Computed values

| crystal | symmetry | case | functional | remark | result |
|---|---|---|---|---|---|
| Ni-Al compound Ni$_{2}$Al$_{3}$ | P$\bar{3}$m1 | vacancy-assisted Li migration, Ni sublattice, paired with V_Ni, rich limits at the elemental references or the onset of spontaneous vacancy formation, other compounds not considered | optB86b-vdW on r²SCAN geometries | the same calculation in r2SCAN missed its lab check; the whole cell distorts, so it may depend on the cell's size; diffusion in real samples may be far faster | activation energy of diffusion with equilibrium vacancies (Ni-rich) 4.29 eV; activation energy of diffusion with equilibrium vacancies (Al-rich) 2.75 eV |
| a-GaZnO (Ga:Zn = 2:1) | - | O atom (bonded to 1 Ga and 2 Zn at 1.85 to 1.95 Å), no defects, quench #7 | r²SCAN | such values missed their lab check; a learned potential made the glass; the sign means little, as η is near 1 | quadrupole coupling C_Q of ¹⁷O -5.17 MHz; field-gradient asymmetry η 0.90 |
| a-SiO$_{2}$ (4.1 OH/nm²) | - | adsorbed product of the step O-H* + O-NbCl4* → (O)2NbCl3* + HCl (earlier: NbCl5 binds at O-H and loses Cl as HCl), surface coverage 0.69 nm⁻² | r²SCAN on r²SCAN+rVV10 geometries | one small patch, and a learned potential made the glass; the surface is metastable, as it has a lower form; the product may have lower forms | shift of the vacuum level by the adsorbate (relative to the adsorbate-free surface) 0.11 eV |
| a-InGaZnO$_{4}$ (cooling rate 270 K/ps) | - | Zn atom (bonded to 4 O; 2.65 Å from the defect) at interstitial H (charge -1; as a hydroxyl; nearest metals In at 2.4 Å, In at 2.6 Å, Zn at 2.6 Å, Zn at 2.8 Å and Ga at 2.9 Å) | r²SCAN | such values missed their lab check; a learned potential made the glass; it may ionize in a larger cell; metals trap two of the electrons, and in HSE06 such forms are almost never as stable as charge +1; includes a lasting rearrangement of the glass; the sign means little, as η is near 1 | quadrupole coupling C_Q of ⁶⁷Zn -25.3 MHz; field-gradient asymmetry η 0.92 |
| NH-decorated oxygen vacancy close to the a-SiO$_{2}$/a-InGaZnO$_{4}$ interface in model 2 | - | 1.3 Å deep in a-InGaZnO$_{4}$, measured from interface 2 | HSE | one site in one model; the glass itself may hold the carrier; the passivant doesn't stay bonded at the defect; the defect moves or rebonds away from this site; includes a wider rearrangement of the stack; an unsure charge correction; this method missed its lab check | transition level above valence band of amorphous InGaZnO4 (+5/0) 2.15 eV |
| hexagonal La2O3 | P-3m1 | Fe on La's site, charge +3, spin 2, about C1 symmetry, nucleus: O with 5 La at 2.61 to 2.81 Å and 4 O at 2.87 to 2.95 Å, 3.43 Å from the atom with the most spin | HSE | this charge is never the stable one; a lower, rearranged state exists | isotropic ¹⁷O hyperfine coupling a -10.4 MHz; axial ¹⁷O hyperfine coupling b (A∥ = a + 2b) -32.3 MHz; quadrupole coupling eQVzz/h of ¹⁷O -16.0 MHz; field-gradient asymmetry η 0.00; net spin on the atom (in its Voronoi cell) 0.907 electrons; net s spin on the atom (in its PAW sphere) 0.012 electrons |
| tetragonal rutile SnO$_{2}$ | - | substitutional F impurity at the O site complexed with a substitutional In impurity at the Sn site, most stable configuration of each charge state | HSE | not checked against measurements | relaxation volume (charge +1, Fermi level at the valence band top) 5.8 Å³; relaxation volume (charge +1, Fermi level at the conduction band bottom) 14.6 Å³ |
| V_O near the GeO$_{2}$/Ge(001) interface | - | 1.9 Å inside amorphous GeO$_{2}$ from interface 1, site with 2 bonds to Ge, E$_{F}$ set at E$_{V}$ of Ge, exchange with O$_{2}$ molecules | HISS | one site in one model; not checked against measurements | formation energy (charge 0) 3.03 eV |
| wurtzite AlN | P63mc | C on N's site next to Zn on Al's site, charge -1, spin 1/2, about C3v symmetry, nucleus: Al with 4 N at 1.89 to 1.93 Å, 2.86 Å from the atom with the most spin | HSE | the isotropic part lacks core polarization | isotropic ²⁷Al hyperfine coupling a -2.09 MHz; axial ²⁷Al hyperfine coupling b (A∥ = a + 2b) 0.47 MHz |
| HfO$_{2}$($\bar{1}$11) (monoclinic, hydroxylated, 2.3 terminal OH nm⁻² + 2.3 bridging OH nm⁻²) | - | surface Hf atom (bonded to 7 O; 1.8 Å below the adsorbate-free surface's top heavy atom) beside intact adsorbed NbCl5, surface coverage 0.76 nm⁻² | r²SCAN on r²SCAN+rVV10 geometries | a bond of the surface opens | Bader charge of Hf (ground state) 2.67 e; Bader charge of Hf (with the core hole, counting its charge) 2.82 e |
| Au(SO$_{4}$)(OH)²⁻ (aq) | - | linear, singlet, ligand bound by 1 sulfuryl O; ligand, in any protonation state: sulfate | ωB97M-V/SMD//B3LYP-D4 with no outer waters | - | intrinsic atomic orbital charge on Au 0.47 e; intrinsic atomic orbital charge on the SO4 ligand -1.77 e; intrinsic atomic orbital charge on the hydroxide ligand -0.70 e; intrinsic atomic orbital charge on the most positive H 0.379 e |
| amorphous In-Ga-Zn-O (In:Ga:Zn = 3:2:1) | - | O atom (neighbours Ga at 1.82 Å (which has 4 O), In at 2.11 Å (5 O), In at 2.12 Å (6 O); 2.75 Å from the defect) at an O vacancy (charge +2; the missing O was bonded to 1 In and 2 Ga; nearest metals In at 2.2 Å, Ga at 2.4 Å, Ga at 3.2 Å, In at 3.7 Å and Ga at 3.8 Å) | HSE06 on r²SCAN geometries | such values missed their lab check; a learned potential made the glass; the sign means little, as η is near 1 | quadrupole coupling C_Q of ¹⁷O -3.53 MHz; field-gradient asymmetry η 0.97 |
| gallium arsenide GaAs | - | substitutional Si impurity at the As site complexed with a Ga vacancy defect, charge -1, spin 1/2, about Cs symmetry, nucleus: Ga with 4 As at 2.45 to 2.48 Å, 6.04 Å from the atom with the most spin, mean of 2 alike | HSE | this charge is never the stable one | net spin on the atom (in its Voronoi cell) 0.016 electrons; net s spin on the atom (in its PAW sphere) 0.004 electrons; net p spin on the atom (in its PAW sphere) 0.010 electrons; net d spin on the atom (in its PAW sphere) 0.001 electrons |
| Mn interface diffusion at the Ru(0001) ∥ TiN(111) CSL interface (Ti termination) | - | domain-matched at 16:13 surface unit cells, 13.9° twist, TiN carrying strains of 0.3% and 0.3% | GGA-PBEsol | the same calculation in r2SCAN missed its lab check; an idealized interface | activation energy including any defect formation (along [2-1-10]) 4.35 eV; activation energy including any defect formation (along [01-10]) 4.35 eV; activation energy in the easiest direction minus the bulk's -0.91 eV; activation energy in the easiest direction minus the bulk's, plus the segregation energy -1.00 eV |
| bcc Mo(001)/O/bcc Mo(001) junction with 45.3 O atoms per nm² | - | lower layer first, close-packed rows parallel | r²SCAN + Landauer transport | this method missed its lab check on sharp joins of pure metals; an idealized interface; a lower electronic state may exist; a lower structure may exist | specific resistance of one spin channel alone (spin up) 39.4 fΩ m²; specific resistance of one spin channel alone (spin down) 22.0 fΩ m² |
| 4H-SiC | P63mc | Al on Si's site next to interstitial F, 4H polytype, charge 0, on the Si site with 4 C at 1.88 to 1.89 Å, atom: F with 1 C at 1.46 Å and 1 Al at 1.72 Å, part of the defect | r²SCAN ΔSCF | such values missed their lab check, which had only other elements | core-level F 1s binding-energy shift (relative to F on C's site at charge +1) -0.46 eV; initial-state part of the F 1s shift (relative to F on C's site at charge +1) -0.54 eV; final-state (screening) part of the F 1s shift (relative to F on C's site at charge +1) 0.08 eV |
| inward diffusion of O at the stepped Ru(10-15) surface | - | the most weakly bound atom of an adsorbed layer of 14.8 O atoms/nm² (15 per cell), with the others left on the surface, from its most stable site on the surface to that up to 2.15 Å deep | rev-vdW-DF2 | not checked against measurements; the highest saddle may be that of a move along the surface | overall barrier (without zero-point energy) 2.34 eV; zero-point correction to the barrier -0.02 eV; rate prefactor (300 °C) 7.8e+12 s⁻¹ |
| amorphous In-Ga-Zn-O (In:Ga:Zn = 1:4:1) | - | O atom (bonded to 1 In and 2 Ga; 3.43 Å from the defect) at interstitial H (charge -1; as H on metal; nearest metals In at 1.9 Å, In at 2.1 Å, Ga at 2.8 Å, In at 3.0 Å and Ga at 3.0 Å) | r²SCAN | not checked against measurements; a learned potential made the glass; usually not the lowest form at this charge; without the cell's charged background, about 0.2 eV higher per unit of positive charge; with the core hole its sign may differ | initial-state O 1s binding-energy shift (relative to its element's mean in the defect-free film) -0.35 eV; initial-state O 1s binding-energy shift (relative to the same atom without the defect) 0.06 eV |
| additional tin atom in the amorphous W$_{36}$Si$_{14}$N$_{50}$ matrix | - | largest interstitial voids as initial sites, relaxed, arithmetic mean over sites | RPBE on r²SCAN geometries | the same calculation in r2SCAN missed its lab check; a learned potential made the glass; other atoms move most in some hops; some hops don't start from their lowest state; single hops understate the barrier to diffusion | barrier of the easiest single hop 2.20 eV |
| gas-phase dissociative ionization e⁻ + InCl(NMe2) → InCl + NMe2⁺ (rearranged) + 2 e⁻ | - | - | PBE0-D3(BJ)//ωB97X-D3(BJ) | not checked against measurements | thermochemical threshold energy at 0 K 6.41 eV |
| a shorted capacitor of polar (Pca21) Hf0.5Zr0.5O2 (111) between Ru(0001) electrodes | - | 6 cation planes thick, ordered alloy, hcp Ru strained to fit the film, abrupt single-domain model, polarization counted from cubic fluorite, with Ge in place of all the outermost cations at its top interface, polarized away from the top interface | LDA on r²SCAN+rVV10 geometries | not checked against measurements | out-of-plane electric field in the film (negative if it opposes the polarization) -2.7 MV/cm |
| T-phase (P42/nmc) Hf$_{0.5}$Zr$_{0.5}$O$_{2}$ (100) film with 8 layers of metal ions and vacuum on both sides | - | indexed using lattice parameters 3.6, 3.6 and 5.2 Å, Hf planes alternating with Zr planes, 1 O-to-NH exchange(s) per 37 Å² on each of the two surfaces | PBEsol on r²SCAN+rVV10 geometries | not checked against measurements; it may have no barrier to the lower form; only metastable | surface energy (mean of both faces, relative to the crystal and free NH3 and H2O at 0 K) 1.9 J/m²; energy relative to the bulk monoclinic (P21/c) phase and free NH3 and H2O at 0 K 645.2 meV per cation |
| Si(110) surface with all other sites capped by H | - | gain peak (mostly the symmetric Ge-H stretch of GeH3 bonded to Ge) in the infrared difference spectrum (after less before, reacting groups only, field normal to the surface, 20 cm-1 line width) of the step GeH4(g) → GeH3* + H* (at two bonded surface atoms (bare Ge and bare Ge)), 1.3 nm² per periodic cell | r²SCAN+rVV10 | the product may have lower forms | harmonic wavenumber 2113 cm-1 |
| amorphous In-Ga-Zn-O (In:Ga:Zn = 1:3:2) | - | O atom (bonded to 2 Ga and 1 Zn; to 2 Ga and 2 Zn without the defect; 2.10 Å from the defect) at an O vacancy (charge 0; the missing O was bonded to 2 Ga and 2 Zn; nearest metals Zn at 1.5 Å, Ga at 1.5 Å, Zn at 2.3 Å, Ga at 2.3 Å and Ga at 3.5 Å) | HSE06 on r²SCAN geometries | such values missed their lab check; a learned potential made the glass | quadrupole coupling C_Q of ¹⁷O 5.80 MHz |
| gallium nitride GaN | - | substitutional Mn impurity at the Ga site complexed with a substitutional Si impurity at the Ga site, charge +1, Cs symmetry, local vibrational mode: the 2nd highest of 8 | RPBE at r²SCAN's lattice | may lie within the host's longitudinal optical band | harmonic wavenumber 779 cm-1 |
| reaction Si$_{2}$H$_{6}$(a) + Br(a) → SiH$_{3}$SiH$_{2}$(a) + HBr(a) on Si-terminated (112) tetragonal MoSi$_{2}$ precovered to 6.5 Br per nm² | - | slab cell with a surface area of 1.24 nm² | r²SCAN+rVV10//rev-vdW-DF2 | not checked against measurements; the surface itself rearranges; the layer rearranges into a higher form than its reference, and a lower one may exist; the layer has a lower arrangement that the search missed | reaction energy (each species adsorbed separately) 0.97 eV |
| Ta(CH$_{3}$)* + CH$_{2}$* formation from Ta(CH$_{2}$)(CH$_{3}$)* on the (10$\bar{1}$1) plane of ε-TaN with a terminating N layer | - | - | r²SCAN+rVV10//rev-vdW-DF2 | the same calculation in rev-vdW-DF2 missed its lab check | activation barrier from the adsorbed reactant 0.65 eV |
| Pt-Al compound PtAl$_{2}$ | Fm$\bar{3}$m | vacancy-assisted Ta migration, Al-site substitutional–vacancy pair, vacancy also on the Al site | RPBE on r²SCAN geometries | not checked against measurements; activation energies built on it missed their lab check | migration barrier (in all three dimensions) 1.32 eV; top of the highest hop in which the guest moves (above the lowest guest-vacancy pair) 1.32 eV |
| Si0.5Ge0.5(100)-(2×1), with one Cl on each dimer atom | - | etch step (*Ge)(*Si)GeCl2 + HCl(g) → (*Ge)GeCl3 + *SiH (HCl breaking the Ge-Si back bond; once the site has reacted with 1 Cl2), at the Ge that starts bonded to Cl at 2.18, Cl at 2.27, Si at 2.44 and Ge at 2.52 Å, whose 2.44 Å bond breaks, 1.22 nm² cell | r²SCAN+rVV10 | includes the strain of a crowded layer; one random arrangement of the alloy | length of the new Ge-Cl bond in the product 2.21 Å; length of the new Si-H bond in the product 1.49 Å |
| amorphous In-Ga-Zn-O (In:Ga:Zn = 1:1:2) | - | In atom (bonded to 5 O; 3.35 Å from the defect) at interstitial H (charge -1; as H on metal; nearest metals Zn at 1.7 Å, Ga at 1.7 Å, Zn at 2.6 Å, Ga at 3.2 Å and In at 3.3 Å) | HSE06 on r²SCAN geometries | such values missed their lab check, which had only other elements; a learned potential made the glass; usually not the lowest form at this charge; includes a lasting rearrangement of the glass | quadrupole coupling C_Q of ¹¹⁵In 224 MHz |
| near-interfacial O_i defect in the a-Al$_{2}$O$_{3}$/single-layer MoS$_{2}$ heterostructure | - | 0.4 Å into the monolayer MoS2 from interface 1, bonded to 1 S at charge 0, bonded to 2 Al + 1 H at charge -2 | HSE06+D3(BJ) | one site in one model; one charge is only metastable; includes a wider rearrangement of the stack; the defect moves or rebonds away from this site; not converged with the cell's size; its depth differs with its charge; this method missed its lab check; includes rebonding | mass-weighted displacement ΔQ between the charge states (0/-2) 11.3 amu^½ Å |
| amorphous Si3N4 with 4.3 NH2 and 4.3 NH per nm² | - | etch step (*N)2SiF2 + HF(g) + NH3(g) → (*N)SiF3 + *NH + NH3(g) (HF breaking the Si-N back bond, with NH3 as the proton's relay; once the site has reacted with 1 HF), at the Si that starts bonded to F at 1.59, F at 1.60, N at 1.71 and N at 1.73 Å, whose 1.71 Å bond breaks, 1.16 nm² cell | r²SCAN+rVV10 | one patch of a glass that a learned potential made; one site of one small amorphous model; the surface is metastable, as it has a lower form | highest occupied level of the slab (before the step, relative to vacuum) -5.00 eV; lowest unoccupied level of the slab (before the step, relative to vacuum) -1.09 eV |